Calculated properties

(010) FeB-type HfSi surface in Pnma, 5.6 Å thick layer by PET-OMat-S (machine-learned potential) -> surface energy 1.8 J/m2
GaIn3TeSe3 in P3m1, Sb-on-Se substitution (site 1 of 3), 1 of 12 replaced by r2SCAN+D3(BJ) (remark: doubtful) -> substitution energy 1.4 eV
Sn2Zn3Pt3 in Pmm2 by r2SCAN -> formation energy -0.3 eV/atom
spinel Co2CdO4 by HSE06 -> calculated band gap 3.7 eV